Computed values

We ran r2SCAN on δ-dinickel silicide and found that its spin polarization of the current (negative for minority spin) is 0.00 %, its minimum plasma energy ħω_p over all directions is 4.16 eV, its free-carrier plasma frequency along the direction where it is highest is 4.50 eV, its ρ × λ is 11.6 10⁻¹⁶ Ω m², its resistivity times electron mean free path along the axis where the product is smallest is 10.5 10⁻¹⁶ Ω m² and its ρ$_{0λ}$ along the worst transport axis is 12.9 10⁻¹⁶ Ω m².